Calculated properties

Na2CuMnI6 (R3, no. 146) was studied in r2SCAN+U+rVV10, where its avg. Bader vol. (Na) equals 9.9 Å³, its avg. Bader vol. (Cu) equals 19.2 Å³, its avg. Bader vol. (Mn) equals 13.4 Å³ and its avg. Bader vol. (I) equals 48.5 Å³.
Within r²SCAN, LaTaSi3 (P63/mmc) is found to have an avg. Bader vol. (La) of 20.5 Å³, an avg. Bader vol. (Ta) of 16.3 Å³ and an avg. Bader vol. (Si) of 20.1 Å³.